First-principles data

r2SCAN with half a core hole run on gallium zinc oxide (amorphous, 5 Ga per 1 Zn), O atom (neighbours Ga at 1.80 Å (which has 4 O), Ga at 1.82 Å (5 O), Zn at 2.09 Å (5 O); 3.04 Å from the defect) at an O vacancy (charge +2; the missing O was bonded to 3 Ga; nearest metals Ga at 2.6 Å, Ga at 2.7 Å, Ga at 2.8 Å, Ga at 3.0 Å and Ga at 3.4 Å), broadening = 1 eV, energy calibrated to expt. ZnO peak (remark: such values missed their lab check; a learned potential made the glass) finished: onset of the O K-edge absorption (where the cross-section reaches 0.25 Mb) = 532.54 eV, centroid of the O K-edge absorption (over 528 to 548 eV) = 539.44 eV, peak energy of the O K-edge absorption (1st of 2 peaks) = 536.3 eV, peak energy of the O K-edge absorption (2nd of 2 peaks) = 540.5 eV
r2SCAN with a full core hole run on a-InGaZnO4 cooled at a rate of 3 × 10¹² K/s, O atom (neighbours Ga at 1.79 Å (which has 4 O), Zn at 1.90 Å (4 O), In at 2.15 Å (6 O)), sample 5, generated by quenching, no defect introduced, smeared by 1 eV, energy axis anchored to the peak position measured for ZnO (remark: such values missed their lab check; a learned potential made the glass) finished: onset of the O K-edge absorption (where the cross-section reaches 0.25 Mb) = 532.23 eV, centroid of the O K-edge absorption (over 528 to 548 eV) = 538.31 eV, peak energy of the O K-edge absorption (1st of 2 peaks) = 534.6 eV, peak energy of the O K-edge absorption (2nd of 2 peaks) = 537.1 eV